DFT results

DD-PBE0 on HSE06 geometries run on rutile (titanium dioxide), point defect Ru(Ti), charge +3, spin 1/2, about Cs symmetry, nucleus: Ti with 6 O at 1.84 to 2.11 Å, 3.09 Å from the atom with the most spin, mean of 2 alike (remark: hardly checked against measurements for such a metal) finished: isotropic HFCC of titanium-47 = -9.99 MHz, axial component of the ⁴⁷Ti hyperfine tensor, (A∥ − a_iso)/2 = -1.82 MHz
PBEsol on HSE06 geometries run on orthorhombic HfO2 (hafnium oxide) [Pca2_1, No. 29], (Ti(Hf)–H(i)) defect complex, charge -3, spin 1, about C1 symmetry, nucleus: Ti with 7 O at 2.18 to 2.41 Å, part of the defect and with the most spin (remark: transition-metal guests' couplings missed their lab check; much of the isotropic part may be the PAW potential's error; the electron may be partly the host's own; the orbital term is left out, and may be large) finished: isotropic HFCC of titanium-47 = 29.8 MHz